| formula | system | method | remark | ΔV_vac relative to the unmodified surface, referenced to the bulk-like potential in the slab interior [eV] |
|---|---|---|---|---|
| Si(100)-(2×1) slab with one H per dimer atom, after 5.1 HF molecules per nm² are adsorbed | in-plane supercell area: 1.18 nm2 | RPBE//r2SCAN+rVV10 | a rebuilt layer, which a real surface needn't reach; r2SCAN+rVV10 missed its lab check on level shifts | 0.44 |